DFT results

Compound, Symmetry, Method, Bulk modulus B0 [GPa], experiment
CaHf2Sn4, I4/mmm, DFT (r2SCAN), 75, -
HfZr2Pd, P4mm, DFT (r2SCAN), 119, -
rocksalt ScS, Fm-3m, DFT (PBEsol), 111, -
InAs, Pbam, r²SCAN+rVV10, 54, "InAs (cubic, F-43m): bulk modulus 58 GPa"
Ru2ZrSb, I4/mmm, DFT (r2SCAN), 204, -
Sc2Mo3O12, Pbcn, DFT (r2SCAN), 33, -
Hf3TiO8, P-43m, DFT (PBEsol), 235, -
Li2AgCu3O6, C2/m, r²SCAN+U, 81, -
sanbornite (BaSi2O5), -, r²SCAN+rVV10, 60, -
ScSe2, C2/m, DFT (r2SCAN), 44, -
CdZnSi2P4, I-4, r²SCAN+rVV10, 90, -
Y4TaN5, I4, DFT (r2SCAN), 167, -